DFT results

AlInGa2O6 (space group P-3m1), +1% biaxial strain in the (0001) plane, other dimensions held / HSE06 hybrid DFT / computed energy gap 3.73 eV
TaSn2Se6 (space group P-3m1) / PBE+D3(BJ) / E_f -0.46 eV atom⁻¹